Relaxed structures from a DFT study of interstitial B at the Si core of the Frank partial of vacancy type in SiC (P63mc)

They can include metastable forms and reference structures, such as a clean host or a free molecule. Learned potentials proposed many of the starting structures, and made any amorphous part.

The defect in the perfect supercell (BC384Si384, charge +2, net moment 1 μB), relaxed in r2SCAN:
769
Lattice="15.992 -20.1532 0 15.992 20.1532 0 0 0 12.3107" pbc="T T T"
C 15.975 -18.283 0.014
Si 17.774 -17.638 0.006
C 17.765 -15.746 0.005
Si 15.997 -15.105 0.001
C 10.661 -13.227 0.001
C 15.992 -13.224 0.002
C 21.322 -13.229 0.001
Si 14.216 -12.59 0.001
Si 19.547 -12.596 0.001
C 8.884 -10.702 0
C 14.215 -10.7 0.001
C 19.544 -10.702 0.001
Si 10.661 -10.076 0
Si 15.992 -10.075 0.001
Si 21.321 -10.08 -0.001
C 10.661 -8.189 0
C 15.991 -8.189 0
Si 7.11 -7.559 0
Si 12.438 -7.557 0
Si 17.767 -7.558 -0.001
C 7.108 -5.664 0.001
C 12.438 -5.663 0
Si 5.335 -5.042 0.001
Si 10.662 -5.039 0
Si 15.99 -5.039 -0.001
C 5.333 -3.152 0.002
C 10.662 -3.151 0.001
C 15.991 -3.151 -0.001
Si 3.563 -2.521 0.003
Si 8.887 -2.52 0.001
Si 14.214 -2.519 0
C 30.11 -0.684 0.042
C 3.552 -0.627 0.008
C 8.885 -0.625 0.002
C 14.216 -0.625 0
Si 0.014 -0.01 0.044
Si 5.337 -0.001 0.004
Si 10.664 -0.001 0.001
Si 15.992 -0.001 -0.001
C 5.33 1.886 0.004
C 10.662 1.888 0.001
C 15.993 1.888 -0.001
C 26.657 1.882 0.001
Si 7.111 2.519 0.002
Si 12.44 2.518 0
C 7.107 4.413 0.001
C 12.439 4.414 -0.001
C 23.101 4.412 -0.001
C 28.431 4.417 0.004
Si 5.333 5.037 0.002
Si 10.662 5.035 0
Si 26.65 5.044 0.001
C 10.662 6.926 -0.001
C 21.323 6.925 -0.001
Si 8.884 7.554 -0.001
Si 24.875 7.559 0
Si 15.992 10.072 -0.001
Si 21.324 10.074 -0.001
C 15.991 11.97 -0.001
C 21.323 11.963 -0.001
C 17.777 14.483 0
B 28.916 -1.522 0.845
C 15.109 -15.725 1.545
Si 13.328 -15.103 1.543
Si 18.661 -15.113 1.542
C 13.327 -13.224 1.541
C 18.657 -13.228 1.54
Si 11.549 -12.591 1.54
Si 16.882 -12.591 1.541
C 11.55 -10.701 1.539
C 16.88 -10.7 1.54
C 22.21 -10.703 1.538
Si 7.996 -10.077 1.538
Si 13.326 -10.074 1.54
Si 18.657 -10.077 1.539
C 7.996 -8.189 1.539
C 13.326 -8.188 1.539
C 18.656 -8.189 1.538
C 23.984 -8.193 1.536
Si 9.774 -7.557 1.539
Si 15.102 -7.556 1.539
Si 20.431 -7.56 1.537
Si 25.757 -7.571 1.535
C 9.773 -5.663 1.539
C 15.103 -5.663 1.538
C 20.432 -5.665 1.536
C 25.757 -5.672 1.535
Si 7.999 -5.04 1.539
Si 13.326 -5.039 1.539
Si 18.653 -5.04 1.537
Si 23.974 -5.05 1.535
C 2.67 -3.153 1.543
C 7.997 -3.151 1.54
C 13.327 -3.151 1.539
C 18.656 -3.151 1.537
C 23.979 -3.156 1.537
C 29.307 -3.018 1.519
Si 27.38 -2.639 1.544
Si 6.225 -2.52 1.541
Si 11.551 -2.519 1.539
Si 16.877 -2.519 1.538
Si 22.197 -2.522 1.537
C 27.623 -0.684 1.473
C 6.22 -0.625 1.543
C 11.55 -0.625 1.54
C 16.881 -0.625 1.538
C 22.217 -0.627 1.537
Si 2.681 0.002 1.549
Si 8 -0.001 1.541
Si 13.327 -0.001 1.539
Si 18.655 -0.001 1.537
Si 23.986 0.001 1.532
C 2.665 1.886 1.546
C 7.997 1.887 1.541
C 13.327 1.888 1.538
C 18.658 1.888 1.537
C 23.992 1.884 1.536
Si 4.449 2.521 1.543
Si 9.775 2.518 1.54
Si 15.104 2.519 1.538
Si 20.432 2.519 1.537
Si 25.76 2.52 1.537
C 4.442 4.413 1.541
C 9.773 4.413 1.539
C 15.104 4.414 1.537
C 20.435 4.413 1.537
C 25.768 4.409 1.54
Si 7.998 5.036 1.54
Si 13.327 5.036 1.538
Si 18.656 5.037 1.537
Si 23.985 5.039 1.538
C 7.996 6.926 1.539
C 13.327 6.927 1.537
C 18.658 6.926 1.537
C 23.989 6.924 1.538
Si 6.219 7.555 1.54
Si 11.55 7.554 1.537
Si 16.881 7.556 1.537
Si 22.21 7.557 1.538
C 11.55 9.453 1.536
C 16.881 9.454 1.537
C 22.212 9.451 1.538
Si 7.993 10.07 1.537
Si 13.326 10.071 1.535
Si 18.659 10.072 1.538
C 13.324 11.97 1.532
C 18.658 11.964 1.538
Si 15.099 12.595 1.535
Si 20.438 12.592 1.539
C 15.09 14.519 1.532
C 20.436 14.489 1.54
Si 13.31 15.104 1.509
Si 18.665 15.109 1.54
Si 15.136 -17.597 1.555
C 0.887 -0.631 1.565
C 29.326 1.957 1.554
Si 16.901 17.63 1.556
Si 29.417 0.168 1.71
C 16.003 -18.253 3.091
Si 17.786 -17.622 3.089
C 17.773 -15.735 3.084
Si 16 -15.102 3.088
C 10.661 -13.225 3.078
C 15.993 -13.222 3.082
C 21.322 -13.228 3.079
Si 14.216 -12.589 3.081
Si 19.547 -12.595 3.079
C 8.884 -10.701 3.077
C 14.215 -10.699 3.079
C 19.545 -10.702 3.078
Si 10.661 -10.075 3.078
Si 15.992 -10.075 3.079
Si 21.321 -10.08 3.077
C 10.661 -8.189 3.078
C 15.991 -8.188 3.078
C 21.32 -8.191 3.076
Si 7.11 -7.559 3.078
Si 12.438 -7.556 3.078
Si 17.767 -7.558 3.077
Si 23.094 -7.564 3.076
C 7.109 -5.664 3.078
C 12.438 -5.663 3.078
C 17.767 -5.663 3.076
C 23.096 -5.667 3.075
Si 26.634 -5.072 3.083
Si 5.336 -5.041 3.079
Si 10.662 -5.039 3.078
Si 15.99 -5.039 3.077
Si 21.315 -5.043 3.076
C 5.334 -3.152 3.08
C 10.662 -3.151 3.078
C 15.991 -3.151 3.077
C 21.319 -3.153 3.076
C 26.626 -3.174 3.11
Si 3.565 -2.521 3.084
Si 8.887 -2.52 3.079
Si 14.214 -2.519 3.077
Si 19.539 -2.52 3.076
Si 24.844 -2.527 3.083
C 3.556 -0.625 3.086
C 8.885 -0.625 3.08
C 14.216 -0.625 3.077
C 19.548 -0.626 3.075
C 24.909 -0.633 3.06
Si 0.048 0.022 3.12
Si 5.339 0 3.083
Si 10.664 -0.001 3.079
Si 15.991 -0.001 3.076
Si 21.32 -0.001 3.074
Si 26.679 -0.011 3.103
C 5.332 1.888 3.082
C 10.662 1.888 3.078
C 15.992 1.888 3.076
C 21.325 1.886 3.075
C 26.67 1.87 3.066
Si 7.112 2.519 3.08
Si 12.439 2.518 3.077
Si 17.768 2.519 3.076
Si 23.096 2.52 3.075
Si 28.424 2.556 3.112
C 7.108 4.413 3.079
C 12.439 4.414 3.076
C 17.769 4.414 3.076
C 23.101 4.411 3.076
C 28.43 4.428 3.087
Si 5.334 5.038 3.08
Si 10.662 5.036 3.077
Si 15.992 5.037 3.076
Si 21.321 5.037 3.076
Si 26.649 5.048 3.079
C 10.662 6.926 3.076
C 15.992 6.927 3.075
C 21.323 6.925 3.076
Si 8.885 7.555 3.077
Si 14.215 7.555 3.075
Si 19.546 7.556 3.076
Si 24.874 7.56 3.077
C 8.885 9.452 3.076
C 14.215 9.455 3.074
C 19.547 9.451 3.076
Si 10.662 10.071 3.076
Si 15.992 10.075 3.074
Si 21.324 10.074 3.077
C 10.662 11.969 3.074
C 15.989 11.972 3.072
C 21.323 11.963 3.077
Si 12.439 12.594 3.069
Si 17.771 12.593 3.075
C 12.439 14.518 3.06
C 17.765 14.493 3.075
Si 15.994 15.114 3.082
C 15.996 17.01 3.083
Si 14.246 17.663 3.126
C 30.25 -0.592 3.152
Si 15.113 -17.619 4.633
C 15.105 -15.733 4.623
Si 13.33 -15.102 4.628
Si 18.663 -15.11 4.623
C 13.327 -13.222 4.62
C 18.658 -13.225 4.62
Si 11.549 -12.591 4.618
Si 16.883 -12.591 4.621
C 11.549 -10.7 4.617
C 16.88 -10.7 4.618
C 22.21 -10.703 4.616
Si 7.996 -10.077 4.616
Si 13.326 -10.074 4.618
Si 18.657 -10.077 4.617
C 7.996 -8.19 4.616
C 13.326 -8.188 4.617
C 18.656 -8.189 4.616
C 23.985 -8.192 4.614
Si 9.774 -7.557 4.617
Si 15.102 -7.556 4.617
Si 20.431 -7.56 4.615
Si 25.759 -7.57 4.617
C 9.773 -5.663 4.617
C 15.103 -5.663 4.616
C 20.432 -5.665 4.614
C 25.759 -5.672 4.619
Si 7.999 -5.04 4.617
Si 13.326 -5.039 4.616
Si 18.653 -5.04 4.615
Si 23.977 -5.048 4.615
C 2.67 -3.151 4.62
C 7.998 -3.151 4.618
C 13.326 -3.15 4.616
C 18.655 -3.151 4.615
C 23.98 -3.155 4.618
C 29.321 -3.144 4.616
Si 6.225 -2.52 4.619
Si 11.551 -2.519 4.617
Si 16.877 -2.519 4.615
Si 22.2 -2.522 4.615
Si 27.545 -2.525 4.635
C 0.907 -0.622 4.643
C 6.221 -0.625 4.621
C 11.55 -0.625 4.617
C 16.881 -0.625 4.615
C 22.221 -0.627 4.608
C 27.562 -0.632 4.622
Si 2.686 0.004 4.632
Si 8 -0.001 4.619
Si 13.327 -0.001 4.616
Si 18.656 -0.001 4.614
Si 23.993 0 4.612
C 2.671 1.89 4.625
C 7.997 1.888 4.619
C 13.327 1.888 4.616
C 18.658 1.888 4.614
C 23.993 1.884 4.611
C 29.322 1.9 4.632
Si 4.451 2.522 4.622
Si 9.775 2.518 4.617
Si 15.104 2.519 4.615
Si 20.432 2.519 4.614
Si 25.763 2.516 4.617
C 4.444 4.414 4.62
C 9.773 4.413 4.616
C 15.104 4.414 4.615
C 20.435 4.413 4.614
C 25.768 4.407 4.614
Si 7.998 5.037 4.617
Si 13.327 5.036 4.615
Si 18.656 5.037 4.615
Si 23.986 5.037 4.615
C 7.996 6.926 4.616
C 13.327 6.927 4.614
C 18.657 6.926 4.615
C 23.989 6.924 4.616
Si 6.219 7.556 4.617
Si 11.55 7.554 4.615
Si 16.88 7.556 4.614
Si 22.211 7.556 4.615
C 11.55 9.453 4.614
C 16.88 9.454 4.612
C 22.212 9.45 4.615
Si 7.994 10.07 4.615
Si 13.326 10.073 4.612
Si 18.659 10.074 4.614
C 13.325 11.971 4.608
C 18.657 11.965 4.614
Si 15.104 12.593 4.614
Si 20.437 12.593 4.615
C 15.103 14.494 4.614
C 20.434 14.489 4.616
Si 13.332 15.113 4.614
Si 18.662 15.111 4.617
Si 16.898 17.637 4.63
Si 29.329 0.022 4.674
C 24.88 -0.628 6.149
Si 21.322 -0.001 6.15
Si 12.436 12.589 6.149
C 12.436 14.49 6.143
C 15.996 -18.263 6.167
Si 17.777 -17.628 6.164
C 17.77 -15.738 6.16
Si 15.997 -15.108 6.163
C 10.661 -13.228 6.155
C 15.993 -13.225 6.159
C 21.323 -13.228 6.157
Si 14.217 -12.59 6.159
Si 19.547 -12.595 6.158
C 8.884 -10.702 6.155
C 14.215 -10.7 6.157
C 19.545 -10.702 6.156
Si 10.661 -10.076 6.156
Si 15.992 -10.075 6.157
Si 21.321 -10.08 6.155
C 10.661 -8.189 6.156
C 15.991 -8.188 6.156
C 21.32 -8.191 6.154
Si 7.109 -7.559 6.155
Si 12.438 -7.557 6.156
Si 17.767 -7.558 6.155
Si 23.095 -7.563 6.153
C 7.108 -5.664 6.155
C 12.438 -5.663 6.155
C 17.767 -5.664 6.154
C 23.096 -5.666 6.152
Si 5.335 -5.041 6.155
Si 10.662 -5.039 6.156
Si 15.989 -5.039 6.154
Si 21.316 -5.042 6.153
Si 26.649 -5.048 6.154
C 5.334 -3.152 6.157
C 10.662 -3.151 6.156
C 15.991 -3.151 6.154
C 21.32 -3.152 6.153
C 26.651 -3.155 6.156
Si 3.564 -2.52 6.16
Si 8.887 -2.52 6.157
Si 14.214 -2.519 6.155
Si 19.54 -2.52 6.153
Si 24.87 -2.523 6.155
C 3.561 -0.625 6.168
C 8.885 -0.625 6.158
C 14.216 -0.625 6.155
C 19.549 -0.626 6.151
C 30.217 -0.623 6.183
Si 0.013 0.007 6.177
Si 5.34 0 6.162
Si 10.663 -0.001 6.157
Si 15.992 -0.001 6.154
Si 26.648 0.001 6.159
C 5.333 1.888 6.161
C 10.662 1.888 6.156
C 15.993 1.888 6.154
C 21.325 1.886 6.151
C 26.656 1.886 6.154
Si 7.112 2.519 6.158
Si 12.439 2.518 6.155
Si 17.768 2.519 6.153
Si 23.097 2.519 6.152
Si 28.428 2.532 6.17
C 7.109 4.413 6.157
C 12.439 4.414 6.154
C 17.77 4.414 6.153
C 23.101 4.411 6.153
C 28.431 4.418 6.162
Si 5.334 5.038 6.159
Si 10.662 5.035 6.155
Si 15.992 5.037 6.153
Si 21.321 5.037 6.153
Si 26.652 5.042 6.157
C 10.662 6.926 6.154
C 15.992 6.927 6.153
C 21.323 6.925 6.154
Si 8.885 7.554 6.155
Si 14.215 7.555 6.152
Si 19.546 7.556 6.153
Si 24.875 7.559 6.155
C 8.884 9.45 6.154
C 14.215 9.453 6.15
C 19.546 9.452 6.153
Si 10.66 10.069 6.154
Si 15.993 10.072 6.152
Si 21.324 10.074 6.154
C 10.661 11.962 6.152
C 15.992 11.965 6.151
C 21.323 11.963 6.154
Si 17.771 12.592 6.153
C 17.769 14.49 6.154
Si 15.997 15.11 6.155
C 15.995 17.004 6.157
Si 14.223 17.635 6.162
Si 15.106 -17.628 7.703
C 15.104 -15.739 7.7
Si 13.329 -15.108 7.7
Si 18.661 -15.113 7.699
C 13.327 -13.226 7.697
C 18.657 -13.227 7.697
Si 11.549 -12.593 7.695
Si 16.882 -12.593 7.698
C 11.549 -10.702 7.694
C 16.88 -10.701 7.696
C 22.21 -10.703 7.694
Si 7.996 -10.078 7.694
Si 13.326 -10.075 7.695
Si 18.656 -10.077 7.695
C 7.996 -8.19 7.694
C 13.326 -8.188 7.695
C 18.655 -8.19 7.694
C 23.986 -8.192 7.691
Si 9.774 -7.558 7.694
Si 15.102 -7.557 7.694
Si 20.43 -7.56 7.692
Si 25.76 -7.566 7.69
C 9.773 -5.663 7.694
C 15.103 -5.663 7.694
C 20.431 -5.665 7.691
C 25.761 -5.667 7.689
Si 7.999 -5.04 7.694
Si 13.326 -5.039 7.694
Si 18.652 -5.04 7.692
Si 23.981 -5.045 7.69
C 2.67 -3.152 7.696
C 7.998 -3.151 7.695
C 13.326 -3.15 7.694
C 18.655 -3.151 7.691
C 23.986 -3.154 7.69
C 29.316 -3.156 7.683
Si 6.225 -2.52 7.696
Si 11.551 -2.519 7.695
Si 16.877 -2.519 7.692
Si 22.204 -2.522 7.691
Si 27.538 -2.524 7.695
C 0.892 -0.626 7.712
C 6.219 -0.625 7.701
C 11.55 -0.625 7.695
C 16.882 -0.625 7.692
C 22.21 -0.627 7.689
C 27.543 -0.628 7.689
Si 2.673 0.002 7.704
Si 8 -0.001 7.698
Si 13.328 -0.001 7.694
Si 18.656 -0.001 7.691
Si 23.979 -0.001 7.687
Si 29.315 0.004 7.706
C 2.667 1.887 7.702
C 7.997 1.887 7.697
C 13.328 1.888 7.694
C 18.659 1.887 7.691
C 23.988 1.886 7.691
C 29.32 1.888 7.704
Si 4.447 2.521 7.699
Si 9.775 2.518 7.695
Si 15.104 2.519 7.693
Si 20.433 2.519 7.691
Si 25.759 2.523 7.692
C 4.443 4.413 7.697
C 9.773 4.413 7.694
C 15.104 4.414 7.692
C 20.436 4.412 7.692
C 25.765 4.413 7.694
Si 7.998 5.036 7.695
Si 13.327 5.036 7.693
Si 18.657 5.037 7.692
Si 23.986 5.039 7.693
C 7.996 6.925 7.694
C 13.327 6.926 7.692
C 18.658 6.926 7.692
C 23.988 6.925 7.693
Si 6.22 7.555 7.695
Si 11.55 7.553 7.692
Si 16.881 7.555 7.692
Si 22.21 7.557 7.693
C 11.55 9.449 7.691
C 16.881 9.452 7.691
C 22.211 9.451 7.693
Si 7.994 10.07 7.693
Si 13.326 10.069 7.689
Si 18.659 10.072 7.692
C 13.326 11.962 7.686
C 18.658 11.963 7.692
Si 15.104 12.588 7.689
Si 20.437 12.593 7.693
C 15.103 14.488 7.69
C 20.436 14.489 7.694
Si 13.327 15.104 7.683
Si 18.664 15.11 7.693
Si 16.893 17.633 7.694
C 15.991 -18.268 9.243
Si 17.773 -17.632 9.238
C 17.768 -15.741 9.237
Si 15.995 -15.112 9.238
C 10.661 -13.228 9.234
C 15.992 -13.228 9.237
C 21.322 -13.229 9.235
Si 14.216 -12.592 9.235
Si 19.547 -12.596 9.235
C 8.884 -10.702 9.233
C 14.215 -10.701 9.234
C 19.544 -10.703 9.234
Si 10.661 -10.076 9.233
Si 15.992 -10.075 9.234
Si 21.321 -10.08 9.233
C 10.661 -8.189 9.233
C 15.991 -8.189 9.233
C 21.32 -8.191 9.231
Si 7.109 -7.559 9.233
Si 12.438 -7.557 9.233
Si 17.767 -7.558 9.232
Si 23.093 -7.564 9.229
C 7.109 -5.664 9.233
C 12.438 -5.663 9.233
C 17.767 -5.663 9.232
C 23.094 -5.667 9.227
Si 5.336 -5.042 9.232
Si 10.662 -5.039 9.233
Si 15.99 -5.039 9.232
Si 21.315 -5.043 9.229
Si 26.646 -5.05 9.224
C 5.334 -3.152 9.234
C 10.662 -3.151 9.234
C 15.991 -3.151 9.232
C 21.317 -3.153 9.227
C 26.653 -3.156 9.235
Si 3.565 -2.521 9.232
Si 8.887 -2.52 9.234
Si 14.214 -2.519 9.233
Si 19.539 -2.52 9.229
Si 24.869 -2.524 9.227
C 3.547 -0.627 9.246
C 8.885 -0.625 9.236
C 14.216 -0.625 9.233
C 19.546 -0.626 9.23
C 24.871 -0.629 9.225
C 30.206 -0.632 9.245
Si 0 0.003 9.243
Si 5.333 -0.001 9.241
Si 10.664 -0.001 9.234
Si 15.992 -0.001 9.232
Si 21.318 -0.001 9.228
Si 26.636 0.001 9.212
C 5.33 1.887 9.238
C 10.662 1.888 9.234
C 15.993 1.888 9.232
C 21.323 1.886 9.23
C 26.652 1.886 9.23
Si 7.111 2.518 9.236
Si 12.44 2.518 9.233
Si 17.768 2.519 9.231
Si 23.095 2.52 9.229
Si 28.425 2.526 9.233
C 7.107 4.412 9.235
C 12.439 4.414 9.232
C 17.77 4.413 9.231
C 23.101 4.412 9.232
C 28.431 4.413 9.238
Si 5.333 5.037 9.236
Si 10.662 5.035 9.233
Si 15.992 5.036 9.231
Si 21.321 5.037 9.231
Si 26.652 5.042 9.233
C 10.662 6.925 9.232
C 15.993 6.927 9.231
C 21.323 6.925 9.232
Si 8.884 7.553 9.232
Si 14.215 7.554 9.231
Si 19.546 7.555 9.231
Si 24.875 7.558 9.232
C 8.883 9.449 9.231
C 14.215 9.452 9.229
C 19.546 9.451 9.231
Si 10.659 10.066 9.229
Si 15.993 10.07 9.229
Si 21.323 10.074 9.232
C 10.658 11.957 9.227
C 15.993 11.962 9.228
C 21.323 11.963 9.232
Si 12.433 12.58 9.222
Si 17.772 12.589 9.23
C 12.431 14.478 9.215
C 17.771 14.488 9.231
Si 15.999 15.104 9.225
C 15.997 16.999 9.23
Si 14.226 17.624 9.201
C 29.322 -3.185 10.726
C 27.528 -0.631 10.749
Si 29.283 0.01 10.742
Si 13.326 15.076 10.74
Si 15.105 -17.632 10.775
C 15.103 -15.743 10.779
Si 13.328 -15.108 10.774
Si 18.659 -15.116 10.775
C 13.327 -13.226 10.774
C 18.656 -13.229 10.775
Si 11.549 -12.593 10.772
Si 16.882 -12.592 10.773
C 11.55 -10.702 10.772
C 16.88 -10.701 10.773
C 22.209 -10.704 10.772
Si 7.996 -10.077 10.771
Si 13.326 -10.075 10.773
Si 18.656 -10.077 10.772
C 7.996 -8.19 10.772
C 13.326 -8.189 10.772
C 18.656 -8.19 10.771
C 23.983 -8.194 10.768
Si 9.774 -7.558 10.772
Si 15.102 -7.557 10.772
Si 20.43 -7.56 10.77
Si 25.757 -7.573 10.762
C 9.773 -5.663 10.772
C 15.103 -5.663 10.771
C 20.432 -5.665 10.769
C 25.754 -5.676 10.757
Si 7.999 -5.04 10.772
Si 13.326 -5.039 10.772
Si 18.653 -5.04 10.77
Si 23.974 -5.049 10.763
C 2.674 -3.154 10.772
C 7.997 -3.151 10.773
C 13.327 -3.151 10.772
C 18.656 -3.151 10.77
C 23.975 -3.156 10.76
Si 6.224 -2.52 10.774
Si 11.551 -2.519 10.772
Si 16.877 -2.519 10.771
Si 22.197 -2.522 10.764
Si 27.541 -2.528 10.773
C 0.861 -0.632 10.799
C 6.219 -0.626 10.777
C 11.551 -0.625 10.773
C 16.881 -0.625 10.771
C 22.21 -0.627 10.769
Si 2.665 0.001 10.786
Si 8 -0.001 10.774
Si 13.328 -0.001 10.772
Si 18.655 -0.001 10.77
Si 23.978 0 10.761
C 2.661 1.884 10.779
C 7.996 1.887 10.774
C 13.328 1.888 10.771
C 18.658 1.887 10.77
C 23.989 1.885 10.77
C 29.317 1.883 10.78
Si 4.446 2.519 10.777
Si 9.775 2.518 10.773
Si 15.104 2.518 10.771
Si 20.432 2.519 10.769
Si 25.758 2.523 10.765
C 4.441 4.411 10.775
C 9.773 4.413 10.772
C 15.104 4.414 10.77
C 20.435 4.413 10.77
C 25.766 4.412 10.773
Si 7.997 5.036 10.773
Si 13.327 5.036 10.771
Si 18.656 5.037 10.77
Si 23.985 5.039 10.771
C 7.996 6.925 10.772
C 13.327 6.926 10.77
C 18.658 6.926 10.77
C 23.988 6.925 10.771
Si 6.219 7.555 10.773
Si 11.55 7.553 10.77
Si 16.88 7.555 10.77
Si 22.21 7.557 10.771
C 11.549 9.45 10.769
C 16.88 9.453 10.77
C 22.211 9.451 10.771
Si 7.993 10.069 10.77
Si 13.326 10.069 10.768
Si 18.659 10.071 10.77
C 13.325 11.965 10.766
C 18.658 11.962 10.769
Si 15.106 12.582 10.765
Si 20.438 12.592 10.771
C 15.106 14.483 10.765
C 20.437 14.488 10.772
Si 18.666 15.107 10.768
Si 16.906 17.627 10.755
Si 14.302 17.515 12.178
C 21.32 -8.191 12.309
Si 23.094 -7.565 12.307
C 17.767 -5.663 12.309
C 23.095 -5.667 12.306
Si 26.625 -5.077 12.293
Si 21.315 -5.043 12.307
C 21.319 -3.152 12.307
C 26.609 -3.186 12.289
Si 19.539 -2.52 12.308
Si 24.836 -2.529 12.296
C 19.547 -0.626 12.309
C 24.878 -0.633 12.306
Si 21.319 -0.001 12.308
Si 26.635 0.009 12.261
C 21.324 1.886 12.309
Si 17.768 2.519 12.309
Si 23.096 2.52 12.308
Si 28.421 2.538 12.3
C 17.77 4.414 12.309
Si 15.992 5.036 12.309
Si 21.321 5.038 12.309
C 15.992 6.927 12.309
Si 14.215 7.555 12.309
Si 19.546 7.556 12.309
C 8.883 9.45 12.309
C 14.215 9.454 12.308
C 19.546 9.451 12.309
Si 10.659 10.069 12.307
C 10.659 11.964 12.305
Si 12.434 12.583 12.303
Si 17.776 12.585 12.309
C 12.428 14.498 12.292
Si 16.01 15.082 12.3
C 16.035 16.98 12.307
